Calculated properties

With DFT-PBEsol, we obtain for Nb_Ga in GaN (charge +1, 1 unpaired electron) (remark: from a small supercell, whose images affect the defect strongly) a shortest Nb–N interatomic distance of 1.97 angstrom, a 2nd to 3rd shortest Nb–N interatomic distance of 2.00 angstrom and an interatomic distance r(Nb–N) to the 4th closest N atom of 2.04 angstrom.